First-principles data

α-cristobalite SiO₂(101) slab bearing 4.9 single silanols (≡Si-OH) per square nanometer of surface, gain peak (mostly the bend of OH bonded to Hf and Si) in the infrared difference spectrum (after less before, reacting groups only, field normal to the surface, 20 cm-1 line width) of the step Al-O-H* + HfCl4 → Al-O-HfCl3* + HCl (earlier: AlMe3 monomer binds at O-H and loses Me as CH4, then H2O replaces the grafted group's Me with OH, releasing CH4 (twice)), computational cell 1.6 nm² in area; r2SCAN+rVV10 (remark: such values missed their lab check in r2SCAN+rVV10; the product may have lower forms); harmonic wavenumber 1171 cm-1